At the DFT-r2SCAN level, the (100) surface of CdZn3S4 (P-43m) shows a surface formation energy of 0.70 J/m^2.
According to DFT-r2SCAN, the (110) surface plane of MgHgZn2S4 (I-42m) has a surface formation energy of 0.49 J/m^2.
According to r2SCAN+rVV10, the (100) surface plane of As16S17 (P2) has a surface formation energy of 0.14 J/m^2.
At the DFT-r2SCAN level, the (110) surface plane of C15 CaPd2 (Fd-3m) shows a surface formation energy of 1.26 J/m^2.